Simulation summary

Crystal & Symmetry & System & Functional & Remark & Result \\
\hline
Ge$_2$PdY$_3$Zn$_3$ & P$\bar{6}$2m, no. 189 & (10$\bar{1}$0) facet, film thickness 11.8 Å & HSE & - & calculated band gap 0.00 eV \\
rhombohedral Ba$_2$BiO$_6$Ta & - & point defect Sb$_{\mathrm{Bi}}$, 1 of 4 replaced & LDA & doubtful: it includes the strain energy of another functional's geometry & substitution energy 0.12 eV \\